Computed values

At the r2SCAN+U level, lithium vanadium oxide (Li2VO3) (C2/c, no. 15) shows a bulk modulus B of 93 GPa. At the DFT (r2SCAN) level, ScNi2B2C (P4/mmm, no. 123) shows a bulk modulus B of 214 GPa. According to DFT (r2SCAN), magnesium beryllium selenide (MgBe3Se4) (I-42m, no. 121) has a bulk modulus B of 70 GPa. According to DFT (r2SCAN), SnGe3B12 (Imm2) has a bulk modulus B of 146 GPa. According to DFT (r2SCAN), magnesium manganese boride (MgMnB4) (Cmmm, no. 65) has a bulk modulus B of 194 GPa. According to r2SCAN+rVV10, In5Te6 (R-3m) has a bulk modulus B of 35 GPa. At the DFT (r2SCAN) level, lead cadmium oxide (Pb3Cd2O8) (P4332, no. 212) shows a bulk modulus B of 78 GPa. At the DFT (r2SCAN) level, intermetallic KAu8Ga14 (P-3m1, no. 164) shows a bulk modulus B of 64 GPa. According to DFT (r2SCAN), ZnIn5Sn2O12 (I212121) has a bulk modulus B of 161 GPa. According to r2SCAN+U, MgMn(BO3)2 (R-3) has a bulk modulus B of 161 GPa. At the DFT (r2SCAN) level, zirconium vanadium beryllium boride (Zr3VBeB7) (P3m1, no. 156) shows a bulk modulus B of 238 GPa. At the DFT (r2SCAN) level, Ti2Nb3Co4CuGe5 (C2, no. 5) shows a bulk modulus B of 176 GPa. At the DFT (r2SCAN) level, Al3Si5As3 (R3m, no. 160) shows a bulk modulus B of 84 GPa. According to DFT (r2SCAN), intermetallic YTcRu (Amm2, no. 38) has a bulk modulus B of 171 GPa. According to r2SCAN+rVV10, Ni2GeTe3 (P21) has a bulk modulus B of 92 GPa. Measurements on AlP (F-43m) find a bulk modulus of 95 GPa. At the DFT (r2SCAN) level, aluminum phosphide (AlP) (P42/mnm, no. 136) shows a bulk modulus B of 82 GPa. At the DFT (r2SCAN) level, lithium neodymium oxide (LiNdO2) (P21/c, no. 14) shows a bulk modulus B of 116 GPa. According to r2SCAN+rVV10, P2S3 (P2/c, no. 13) has a bulk modulus B of 20 GPa. According to DFT (r2SCAN), Sc3MgZr4Tc16 (P3m1) has a bulk modulus B of 212 GPa. According to DFT (r2SCAN), Ruddlesden–Popper Sr3Sn2O7 (Cmc21, no. 36) has a bulk modulus B of 137 GPa. At the DFT (r2SCAN) level, palladium gallium oxide (PdGaO2) (R-3m, no. 166) shows a bulk modulus B of 190 GPa. According to DFT (r2SCAN), scandium titanium oxide (Sc11TiO16) (I4/mmm, no. 139) has a bulk modulus B of 197 GPa. According to DFT (r2SCAN), Mg2GaSbN4 (Pmn21, no. 31) has a bulk modulus B of 143 GPa. According to DFT (r2SCAN), Cr9C7N2 (Amm2, no. 38) has a bulk modulus B of 370 GPa.